Calculated properties

Task: estimate the HSE06 result for neptunium nitride (#225) (remark: doubtful).
Answer: atomic volume 15.0 Å³ per atom

Q: What does GAM give for Ge5SiTi6 (#5)?
A: The DOS within ~0.4 eV of EF is 0.453 states/eV per atom.

Q: What does r²SCAN give for Rh (Fm-3m) (+2.4% uniaxial strain along [111])?
A: The DOS within ~0.2 eV of EF is 1.306 states/eV per atom, the average vF is 6.094 10⁵ m/s, the strain energy is 11.79 meV per atom and the tension-positive uniaxial stress is 10.97 GPa.

Q: What does r²SCAN give for Cd2MgO6W (#14) (cell parameters taken from Ca2MgWO6)?
A: The theoretical electronic band gap is 2.97 eV.

Q: What does r²SCAN give for V2GeO6 (C2/m) (spins alternating (010) planes)?
A: The density ρ is 4.902 g/cc and the mean nearest-neighbour distance is 1.895 Å.

Q: What does MN12-L give for AlAuB4 (#191) (pressurized to 3 GPa)?
A: The DOS within ~0.2 eV of EF is 0.130 states/eV per atom.

Task: estimate the GAM result for A-type dysprosium oxide.
Answer: DOS within ~0.2 eV of EF 3.494 states/eV per atom, near-EF spin polarization -100 % and largest on-site spin moment 4.686 Bohr magnetons

Task: estimate the r²SCAN result for Au2InBi2 (P63/mmc) (at 8 GPa).
Answer: atomic volume 24.1 Å³ per atom

Task: estimate the r²SCAN result for C4CdCoN4Se4 (#82).
Answer: largest on-site spin moment 2.551 Bohr magnetons

Task: estimate the AM05 result for USb2 (P4/nmm).
Answer: magnetization M 0.00 μ_B/atom

Task: estimate the PBEsol+D3(BJ) result for C16H10ZnN4O2 (#2).
Answer: theoretical lowest direct bandgap 2.474 eV

Task: estimate the rev-vdW-DF2 result for Mo2Se8Zr (#12).
Answer: DOS within ~0.4 eV of EF 0.585 states/eV per atom

Q: What does PBEsol give for Ni5Si (#59) (ferromagnetic configuration) (remark: doubtful)?
A: The magnetization M is 0.04 μ_B/atom.

Task: estimate the HSE06 result for Ba4CdLi3Pd4Zn4 (#160).
Answer: formation energy per atom -0.46 eV/atom

Task: estimate the PET-MAD-S 1.6 (machine-learned potential) result for Ga2AlAsP2 (C2221).
Answer: formation energy per atom -0.55 eV/atom

Task: estimate the r²SCAN result for MnFe3Pd3Ni (Pmm2) (at 2 GPa).
Answer: atomic volume 13.3 Å³ per atom

Q: What does r²SCAN give for BaNbO6PbTi (#139) (pressurized to 4.5 GPa)?
A: The DOS within ~0.4 eV of EF is 0.229 states/eV per atom.

Task: estimate the SOGGA result for AuCu2GaMg4 (#166).
Answer: DOS within ~0.2 eV of EF 0.274 states/eV per atom

Q: What does BEEF-vdW give for Ba3Ge2O8Sr (#38) (under +1.5% shear between [100] and [010])?
A: The effective mass of electrons is 0.43 mₑ.

Task: estimate the MS-PBEl result for CuNb8Ni3 (#12) (remark: doubtful: it includes the strain energy of another functional's geometry).
Answer: formation energy per atom -0.07 eV/atom

Q: What does TM give for InMgNiPt (#216)?
A: The atomic volume is 15.4 Å³ per atom.

Task: estimate the r²SCANh result for α-magnesium pyrovanadate.
Answer: theoretical lowest direct bandgap 4.543 eV

Task: estimate the HSE06 result for rhombohedral B13C2.
Answer: elastic stiffness constant C33 472.9 GPa, elastic stiffness constant C44 63.33 GPa, Voigt-Reuss-Hill Poisson ratio ν_VRH 0.262, longitudinal acoustic velocity (polycrystalline average) 12.83 km/s, transverse elastic wave velocity in the polycrystal 7.282 km/s and ΘD (elastic) 1239 K

Task: estimate the r²SCAN+D3(BJ) result for C3H6N8 (#2) (+2% isotropic strain within the (001) plane) (remark: doubtful).
Answer: directionally averaged hole effective mass (harmonic mean) 3.215 mₑ